| compound | space group | system | theory | remark | result |
|---|---|---|---|---|---|
| amorphous In-Ga-Zn-O (In:Ga:Zn = 1:2:1) | - | O atom (bonded to 3 Ga; 2.76 Å from the defect) at an O vacancy holding one H (charge +1; as H on metal; the missing O was bonded to 2 Ga and 1 Zn; nearest metals Ga at 1.6 Å, Zn at 2.6 Å, Ga at 2.7 Å, Ga at 2.9 Å and Ga at 3.1 Å) | r2SCAN | not checked against measurements; a learned potential made the glass; without the cell's charged background, about 0.2 eV higher per unit of positive charge; with the core hole its sign may differ | initial-state contribution to the O 1s binding energy shift from the average over O atoms in the defect-free film 0.42 eV; initial-state ΔBE(O 1s) vs. the same atom without the defect 0.14 eV |
| zincblende Ge0.5Si0.5 | - | point defect Co_Si, ordered model, charge q = 0, spin moment 1 μ_B | HSE06 | rough, as its electronic state depends on the k-points | Co self-force constant along the softest principal axis 8.8 eV/Å²; on-site IFC of Co (intermediate axis) 8.8 eV/Å²; on-site IFC of Co (stiffest axis) 11.6 eV/Å² |
| GeSe glass | - | reaction Ge-Ge + NH3 → Ge-NH2 + H-Ge of one molecule with one Ge-Ge bond, at one 2.5 Å bond picked for a low transition state, with the attacked Ge bonded to 4 Ge, and the leaving Ge to 3 Se and 1 Ge at angles of 92°, 93° and 148° to the bond | rev-vdW-DF2 on r²SCAN+rVV10 geometries | barely checked against measurements; a learned potential made the glass; probably about 0.2 eV too low, to judge by coupled cluster on molecules; a higher saddle may lie on the way | E(TS) − E(free molecule) − E(empty glass) 1.43 eV; barrier height from the molecule's lowest-energy configuration adjacent to the bond 0.97 eV |
| RuTi | Pm-3m | Ni on Ti's site | optB86b-vdW on r²SCAN geometries | not checked against measurements | heat of solution of nickel (references: bulk Ni and bulk Ti) 2.09 eV |
| the gas-phase dissociation Si(allyl)(OMe)3⁺ → Si(OMe)3⁺ + allyl | - | - | ωB97M-V//ωB97X-D3(BJ) | not checked against measurements | D(0 K) 1.22 eV |
| Mo diffusion along the coincidence interface of Ru(0001) with Ti-terminated TiN(111) | - | matched at 16:13 surface cells, rotated by 13.9°, TiN strained by 0.3% and 0.3% | r2SCAN | this method missed its lab check; an idealized interface | migration energy of the substitutional molybdenum–ruthenium vacancy complex along [2-1-10] 2.52 eV; migration energy of the substitutional molybdenum–ruthenium vacancy complex along [01-10] 2.52 eV |
| amorphous oxide of In and Ga in the atomic ratio 1:5 | - | O atom (neighbours Ga at 1.93 Å (which has 4 O), Ga at 1.99 Å (4 O), In at 2.19 Å (5 O), In at 2.36 Å (6 O); 2.33 Å from the defect) at an O vacancy holding one H (charge +1; as H on metal; the missing O was bonded to 1 In and 2 Ga; nearest metals Ga at 1.9 Å, Ga at 2.1 Å, In at 2.2 Å, Ga at 3.6 Å and Ga at 3.6 Å) | r2SCAN | such values missed their lab check; a learned potential made the glass | nuclear quadrupole coupling constant C_Q of ¹⁷O 3.34 MHz; quadrupolar asymmetry parameter η_Q 0.52 |
| a-InGaZnO4 model prepared by cooling at 270 K/ps | - | O atom (neighbours Zn at 1.97 Å (which has 4 O), In at 2.18 Å (6 O), In at 2.21 Å (5 O), In at 2.27 Å (4 O); 2.56 Å from the defect) at an O vacancy with one H 3.7 Å away (charge 0; as H on metal; the missing O was bonded to 2 In and 1 Ga; the metals nearest to the vacant site are In at 2.0 Å, Zn at 2.2 Å, Zn at 2.6 Å, Zn at 2.7 Å and Ga at 2.9 Å) | r2SCAN | a learned potential made the glass; it may ionize in a larger cell | local s spin magnetization inside the PAW sphere 0.015 electrons; atomic p spin population (PAW sphere) 0.072 electrons |
| SiO2 on 4H-SiC(1-100) | - | O atom (bonded to 1 H at 1.00 Å, 1 C at 1.52 Å and 1 Si at 1.84 Å; bonded to the added H; 1.1 Å into the amorphous SiO2 from the interface) at interstitial H (charge +1; 1.3 Å into the amorphous SiO2 from the interface) in a stack | r²SCAN ΔSCF on HSE06 geometries | atoms' shifts narrowly missed their lab check; one small model of the interface | O 1s core-level shift relative to the same atom in the defect-free structure 3.26 eV |
| a 3-atom Mo cluster on bare InP(110) | - | lowest form found, including any reaction with the surface | r²SCAN+rVV10 | an atom lies within the surface; the lowest form lies wholly beneath the top layer; it reacts with the surface, and a lower structure may well be missing | total Hirshfeld spin moment of the cluster 2.4 μ_B; cluster/support interaction energy with the isolated cluster kept at its adsorbed geometry (positive for attraction) 11.71 eV |
| amorphous In-Ga-Zn-O (In:Ga:Zn = 3:1:1) | - | In atom (bonded to 6 O; 3.89 Å from the defect) at interstitial H (charge +1; as a hydroxyl; nearest metals In at 2.3 Å, In at 2.6 Å, In at 2.7 Å, In at 2.9 Å and In at 3.3 Å) | HSE06 on r²SCAN geometries | such values missed their lab check, which had only other elements; a learned potential made the glass; includes a lasting rearrangement of the glass | quadrupole coupling constant C_Q of ¹¹⁵In -234 MHz |
| Ti-doped ZnO (P63mc, 6.25% of Zn sites substituted, 2.6×10²¹ cm⁻³) | - | periodic charge-neutral dopants, lattice of the undoped crystal from r2SCAN, site point group m, no spin-orbit coupling | HSE06 on r²SCAN geometries | not checked against measurements; another form is close in energy, and other methods may prefer it | Fermi level relative to the conduction band minimum of the undoped host at the same electron concentration with a jellium background 1.854 eV |
| O_i near the a-HfO2/a-Al2O3 interface | - | in amorphous HfO2, 1.8 Å away from interface 1, relaxed coordination 2 × Al + 1 × O in charge state +2 and 4 × Al in charge state -2 | HSE06 | one site in one model; the glass itself may hold the carrier; the defect moves or rebonds away from this site; its depth differs with its charge; this method missed its lab check; includes rebonding | ΔQ (+2/0) 26.6 amu^½ Å |
| β-Si3N4(0001) slab with 6.0 NH2 and 6.0 NH surface sites per nm² | - | reaction N-H* + ZnMe2 → N-ZnMe* + CH4 (first ligand exchange), computational cell spanning 1.50 nm^2 | transition-state theory on HSE06-D3(BJ)//r²SCAN+rVV10 with a CCSD(T) cluster correction | r2SCAN+rVV10 missed its lab check on barriers | log10 of the pseudo-first-order rate constant (s⁻¹) for reaction of a free site with the gas at 1 Torr and 100 °C -7.7; log10 of the pseudo-first-order rate constant (s⁻¹) for reaction of a free site with the gas at 1 Torr and 200 °C -5.9; log10 of the pseudo-first-order rate constant (s⁻¹) for reaction of a free site with the gas at 1 Torr and 300 °C -4.6; log10 of the pseudo-first-order rate constant (s⁻¹) for reaction of a free site with the gas at 1 Torr and 400 °C -3.7; decadic logarithm of the unimolecular rate constant (s⁻¹) for reaction of the adsorbed complex at 100 °C -5.1; decadic logarithm of the unimolecular rate constant (s⁻¹) for reaction of the adsorbed complex at 200 °C -1.4 |
| I in place of one Al atom 2.1 Å below the Al/Ru-terminated RuAl(110) surface | - | - | BEEF-vdW on rescaled rev-vdW-DF2 geometries | the same calculation in rev-vdW-DF2 missed its lab check on pure metals | I_Al defect formation energy with chemical potentials fixed by gas-phase HI minus ½ H2 for I and the elemental solid for Al 3.41 eV; seg. energy (ref. like site at depth 4.2 Å, negative favors this site) 0.05 eV |
| WSi2 | #139 | interstitial Os (Os_i) diffusion | r2SCAN | not checked against measurements | E_m in the (001) plane 2.75 eV; migration barrier in all three dimensions 3.12 eV |
| periclase (MgO) | - | (B_Mg–Ti_Mg) defect complex, charge +1, spin 1, about C1 symmetry, nucleus: O with 5 Mg at 2.08 to 2.12 Å and 1 Ti at 2.18 Å, 2.18 Å from the atom with the most spin | HSE06 | - | Fermi contact hyperfine coupling a_iso of ¹⁷O 0.01 MHz; anisotropic part b of the ¹⁷O hyperfine interaction (A∥ = a_iso + 2b) -2.43 MHz; ¹⁷O NQCC 0.55 MHz; electric field gradient asymmetry parameter 0.37; net unpaired spin inside the atomic Voronoi polyhedron 0.040 electrons; PAW-sphere p spin population of the atom 0.008 electrons |
| polar orthorhombic (Pca21) HfO2 with Mg on 3.12% of the cation sites and Mo on 3.12% of the cation sites | - | stress-free, one quasi-random Hf30MgMoO64 cell, uniform polarization reversal with oxygen crossing the cation planes, through Pbcm | r²SCAN+rVV10 | not checked against measurements | ferroelectric switching barrier 160.0 meV per formula unit; total energy change on polarization reversal with the dopant configuration frozen -1.0 meV per formula unit; c-axis spontaneous polarization, half the polarization change on switching 69.0 μC/cm2 |
| CuAl2 | #140 | solute Os atoms, element-rich limits at μ_i = μ_i(pure element) or where a vacancy formation energy reaches zero, other compounds neglected | r2SCAN | this method missed its lab check | equilibrium activation energy Q for diffusion via Al vacancies in the Cu-rich limit, measured from its lowest-energy site 2.92 eV; equilibrium activation energy for diffusion by the Al vacancy mechanism, relative to its most stable site (Al-rich limit) 3.89 eV |
| GaSb | #216 | under (111)[1-10] shear, all other stress components relaxed | r2SCAN | - | volumetric strain at a shear strain of 1.4% 0.0 %; volumetric strain at a shear strain of 3.5% 0.0 %; volumetric strain at a shear strain of 7% 0.0 %; volumetric strain at a shear strain of 10.5% -0.1 %; volumetric strain at a shear strain of 14% -0.2 %; volumetric strain at a shear strain of 17.5% -0.3 % |
| zb-ZnS:Cd with Cd on 4.17% of cation sites | - | fully relaxed Zn46Cd2S48 supercell, one special quasi-random structure | LDA | not checked against measurements | lattice constant a 5.316 Å |
| the aqueous equilibrium [Ir(H2O)6]³⁺ + SO4²⁻ ⇌ [Ir(SO4)(H2O)5]⁺ + H2O | - | ligand, in any protonation state: sulfate | r²SCAN-D4/SMD//B3LYP-D4 with no outer waters | the same calculation in ωB97M-V/SMD missed its lab check; the method's mean absolute error on like measurements is 10.1 log units | log10 of the stability constant at 25 °C 21.7 |
| amorphous oxide of In and Zn in the atomic ratio 1:3 | - | O atom (bonded to 1 In and 3 Zn; 3.00 Å from the defect) at an O vacancy holding one H (charge -1; as H on metal; the missing O was bonded to 1 In and 3 Zn; nearest metals In at 1.5 Å, Zn at 1.8 Å, Zn at 1.9 Å, Zn at 2.2 Å and In at 3.3 Å) | r2SCAN | not checked against measurements; a learned potential made the glass; it may ionize in a larger cell; metals trap two of the electrons, and in HSE06 such forms are almost never as stable as charge +1; without the cell's charged background, about 0.2 eV higher per unit of positive charge; with the core hole its sign may differ | initial-state contribution to the O 1s binding energy shift from the average over O atoms in the defect-free film 0.01 eV; initial-state ΔBE(O 1s) vs. the same atom without the defect 0.15 eV |
| dissociation of adsorbed SiH2Br2 into adsorbed SiH2Br and Br on Mo(321) | - | - | harmonic transition-state theory on optB88-vdW//rev-vdW-DF2 | the same calculation in rev-vdW-DF2 missed its lab check on barriers; it probably has a faster way to split; the saddle is mainly another motion than the bond's breaking; further bonds break past the saddle | log10 of the forward rate coefficient in s⁻¹ at 200 °C 12.5; log10 of the forward rate coefficient in s⁻¹ at 300 °C 12.5; log10 of the forward rate coefficient in s⁻¹ at 400 °C 12.5; lg(k_rev/s⁻¹) at 300 °C, site-normalised, unit coverages -14.9; log10 of the reactive uptake coefficient per gas-surface collision at T = 300 °C 0.0 |
| the reaction AlCl3* → AlCl2* + Cl* on Al/Ni-terminated NiAl(110) precovered with 2.4 acac per nm² | - | 1.64 nm² cell, acac: acetylacetonate | optB88-vdW//rev-vdW-DF2 | the same calculation in rev-vdW-DF2 missed its lab check on clean surfaces' barriers; the saddle has no imaginary mode on a rigid slab; the clean surface's cell may differ in width | ΔΔE_TS (covered − clean, each vs. gas phase) -0.31 eV |
| bare Pt(111) substrate | - | ordered monolayer of the phosphonic acid C12H24F3O3P (R-PO(OH)2 → RPO3H* + ½ H2, R = 12,12,12-trifluorododecyl), areal density 5 nm⁻², 1-molecule supercell | rev-vdW-DF2 | not checked against measurements; includes a rearrangement of the surface | ΔE_rxn per molecule (vs uncoated surface + gas, negative if favourable) -1.70 eV; reaction energy per unit area relative to the uncoated surface and gas-phase molecules (negative = favorable) -8.5 eV/nm² |
| one Sc atom on a free-standing octahedral (1T) TiS2 monolayer missing one S atom from the upper face and a nearest S atom from the lower face | - | - | rev-vdW-DF2 on r²SCAN+rVV10 geometries | the same calculation in r2SCAN+rVV10 missed its lab check; the empty opening is metastable; at its deepest site the atom has taken the place of one Ti, which it pushed off | E_bind at the most favourable binding site, free-atom reference, positive when bound 5.60 eV; energy at the most stable site relative to an adatom on the pristine sheet 0.50 eV |
| Pd2Si | P-62m | free-standing 0.9 nm thick (0001) film, 5 atomic layers, both faces Pd/Si-terminated and cut 1.75 Å above the next Pd/Si layer, 300 K, current along [11-20] | RPBE on rescaled r²SCAN geometries | not checked against measurements | ballistic conductance per unit width for a Fermi level shift of -0.2 eV 4.27 G₀/nm |
| RuCl2(CO)3* → RuCl2(CO)2* + CO* on Ru(0001) precovered with 11.8 Si atoms/nm² | - | periodic surface cell of 1.02 square nanometres | harmonic transition-state theory on r²SCAN+rVV10//rev-vdW-DF2 | the same calculation in rev-vdW-DF2 missed its lab check on clean surfaces' barriers; the surface itself rearranges; an adsorbed state may be short-lived; it may split as it lands; the layer has a lower arrangement that the search missed; the barrier may be too high, as the path starts above the reactants' lowest state; the layer rearranges into a lower form than its reference; may be too fast, as any rise to the separated fragments isn't counted | log10 of the forward rate coefficient in s⁻¹ at 200 °C 1.0; log10 of the forward rate coefficient in s⁻¹ at 300 °C 3.1; log10 of the forward rate coefficient in s⁻¹ at 400 °C 4.6 |
| amorphous oxide of In and Zn in the atomic ratio 1:2 | - | O atom (bonded to 2 In and 2 Zn; 2.64 Å from the defect) at interstitial H (charge -1; as H on metal; nearest metals In at 1.8 Å, Zn at 1.9 Å, Zn at 2.1 Å, In at 2.9 Å and In at 2.9 Å) | r2SCAN | not checked against measurements; a learned potential made the glass; usually not the lowest form at this charge; without the cell's charged background, about 0.2 eV higher per unit of positive charge; with the core hole its sign may differ | initial-state contribution to the O 1s binding energy shift from the average over O atoms in the defect-free film -0.12 eV; initial-state ΔBE(O 1s) vs. the same atom without the defect -0.49 eV |
| reaction SiIOC(CH3)(CHC(CH3)(O))* → acac* + SiI* on Sc/Si-terminated ScSi(010) (axes c < a < b) | - | acac: acetylacetonate | r²SCAN+rVV10//rev-vdW-DF2 | the same calculation in rev-vdW-DF2 missed its lab check; close to its periodic image, so may depend on the cell's size; the path may rise further; the barrier may be far too high, as the path may not begin at the reactant's lowest pose; only an estimate, as no saddle converged; further bonds break past the saddle | intrinsic activation energy of the surface step, from the adsorbed reactant 0.86 eV |
| amorphous In-Ga-Zn-O (In:Ga:Zn = 1:3:2) | - | Zn atom (with a share of the trapped electrons; neighbours O at 1.96, 2.02 and 2.10 Å; nearest metal Zn at 2.48 Å; 1.66 Å from the defect) at an O vacancy with one H 2.6 Å away (charge -1; as H on metal; the missing O was bonded to 1 Ga and 3 Zn; the metals nearest to the vacant site are Ga at 1.5 Å, Zn at 1.7 Å, Zn at 1.8 Å, Zn at 3.0 Å and Ga at 3.3 Å) | LAK ΔSCF on r²SCAN geometries | not checked against measurements; a learned potential made the glass; metals trap two of the electrons, and in HSE06 such forms are almost never as stable as charge +1; without the cell's charged background, about 0.2 eV higher per unit of positive charge | Zn 2p core-level binding energy shift relative to the Zn average in the defect-free film -0.02 eV |